Simulation summary

DFT-PBEsol predicts that a sheet of Pb4Se3S (remark: doubtful: the cell and its end members may not have kept one structure) has a mixing enthalpy ΔH_mix with respect to PbSe and PbS in the same 2D structure of 7.213 meV atom⁻¹.